1. orthorhombic MnCoB₃ (space group Cmcm), element: B: r2SCAN, with a core hole mean B 1s binding energy with a core hole 187.95 eV, range of the B 1s binding energies over the sites 0.12 eV